How well do first-principles methods describe diopside (CaMgSi2O6)?

### Static dielectric constant
| source | value | notes |
|---|---|---|
| HSE06+D3 | 7.82 | calculated |
| HSE | 8.1 | calculated |
| r²SCAN | 8.056 | calculated |
| r2SCAN0 | 7.7 | calculated |
| B3LYP | 8.24 | calculated |
| GGA-PBE | 8.84 | calculated |
| PBE+D3 | 8.49 | calculated |
| GGA-PBEsol | 8.595 | calculated |
| r2SCANh | 7.89 | calculated |
| PBE0 | 8.11 | calculated |
| revPBE+D3 | 8.4 | calculated |
| r2SCAN+rVV10 | 7.95 | calculated |
| DFT-LDA | 8.223 | calculated |
| RPBE | 9.15 | calculated |
| lab | 7.16 | diopside |
| lab | 10 | diopside |